otherwise clean Ge(001)-(2×1) surface, reaction SiCl3* → SiCl2* + Cl* (decomposition of an adsorbed fragment; the group's Cl moves to a surface Ge atom that is two bonds from its site, and its Si atom bonds to a surface Ge atom that is two bonds from its site) at the two atoms of one dimer (Ge-SiCl3 and Ge-Cl), 2.56 nm² simulation cell / RPBE//r2SCAN+rVV10 (remark: not checked against measurements; a state with two lone dangling bonds may have a lower, spin-polarized form) / reaction energy 0.64 eV
non-crystalline In-Ga oxide of metal composition In:Ga = 1:1, O atom (bonded to 2 In and 1 Ga; 2.60 Å from the defect) at interstitial H (charge -1; as H on metal; nearest metals Ga at 1.5 Å, In at 2.3 Å, Ga at 3.2 Å, In at 3.3 Å and Ga at 3.3 Å) / DFT (r2SCAN) (remark: not checked against measurements; a learned potential made the glass; usually not the lowest form at this charge; without the cell's charged background, about 0.2 eV higher per unit of positive charge; with the core hole its sign may differ) / initial-state O 1s binding-energy shift (relative to its element's mean in the defect-free film) -0.01 eV / initial-state O 1s binding-energy shift (relative to the same atom without the defect) -0.02 eV
gas-phase dissociation Pt(MeCp)HMe2⁺ (rearranged) → Pt(MeCp)Me2 + H⁺ / ωB97M-V//ωB97X-D3(BJ) (remark: not checked against measurements) / dissociation energy at 0 K 9.23 eV
reaction Hf(cyclo[CCHCHCHCH])CpCl* → Hf(cyclo[CCHCHCHCH])(Cp)* + Cl* on Hf/N-terminated HfN(100) / RPBE//rev-vdW-DF2 / activation barrier from the adsorbed reactant 0.81 eV